According to ωB97M-V/SMD//B3LYP-D4 with no outer waters, aqueous [Co(C3H10N2)(H2O)4]²⁺ (octahedral, quartet, ligand bound by 2 amine N; ligand, in any protonation state: 1,3-diaminopropane) has an intrinsic atomic orbital charge on Co of 1.39 e, an intrinsic atomic orbital charge on the 1,3-diaminopropane ligand of 0.27 e, a mean intrinsic atomic orbital charge per water ligand of 0.08 e, an intrinsic atomic orbital charge on the most positive H of 0.433 e and a spin population on Co of 2.78. According to ωB97M-V/SMD//B3LYP-D4 with no outer waters, aqueous-phase [Co(H₂PO₄)₂(H₂O)₄] (octahedral, quartet, ligand bound by 2 phosphoryl O, protonated at phosphoryl O ×4; ligand, in any protonation state: phosphate) has an intrinsic atomic orbital charge on Co of 1.42 e, a mean intrinsic atomic orbital charge per H2PO4 ligand of -0.82 e, a mean intrinsic atomic orbital charge per water ligand of 0.06 e, an intrinsic atomic orbital charge on the most positive H of 0.439 e and a spin population on Co of 2.80. According to ωB97M-V/SMD//B3LYP-D4 with no outer waters, [Co(C₂O₄)(H₂O)₄]+ (solvent: water) (octahedral, singlet, ligand bound by 2 carboxyl O; ligand, in any protonation state: oxalate) has an intrinsic atomic orbital charge on Co of 1.48 e, an intrinsic atomic orbital charge on the oxalate ligand of -1.31 e, a mean intrinsic atomic orbital charge per water ligand of 0.21 e and an intrinsic atomic orbital charge on the most positive H of 0.453 e. At the ωB97M-V/SMD//B3LYP-D4 with no outer waters level, the aqueous species Co(NH₃)(H₂O)₅³⁺ (oct., spin mult. 1) shows an intrinsic atomic orbital charge on Co of 1.49 e, an intrinsic atomic orbital charge on the ammonia ligand of 0.38 e, a mean intrinsic atomic orbital charge per water ligand of 0.23 e and an intrinsic atomic orbital charge on the most positive H of 0.460 e.